Calculated properties

Calculations on Ti₄Cd₃ in I4/mmm with DFT-r2SCAN yield a bulk modulus of 95 GPa. Calculations on CaNiIn5 in P4/mmm with the RPA on formation and cohesion (on r2SCAN's orbitals) (remark: from fcc In) yield a ΔEf^RPA of -0.24 eV atom⁻¹. With derived from the RPA on formation and cohesion (on r2SCAN's orbitals), we obtain for BaRu₂O₆ in P-31m a RPA formation energy per O atom of -2.21 eV. With DFT-HSE06, we obtain for Sr(H₂PO₂)₂ in C2/c a calculated smallest valence-to-conduction band separation at the same k-point of 7.14 eV. With the free ion's multiplets, we obtain for Sm₂Ir₂Al in Immm a theoretical free-ion effective moment per f ion at 300 K of 1.6 μB. Calculations on the (110) surface of AlSb in F-43m with DFT-r2SCAN yield an E_surf of 0.65 J/m2. Calculations on YFe₃Al₉ in C2/m with r2SCAN+DMFT at 600 K with a fixed double counting yield a magnetic-ion character at the poorer band edge in DMFT, set to 0 if gapless or if a wide band determines the gap of 0.00 %. Calculations on Ti₄Zn₃Al in Pmmm (j: 0.1, double counting: fixed, bands: pbesol, kelvin: 600) with PBEsol+DMFT at 600 K with J = 0.1 eV and a fixed double counting yield a magnetic-ion character at the poorer band edge in DMFT, set to 0 if gapless or if a wide band determines the gap of 0.00 %.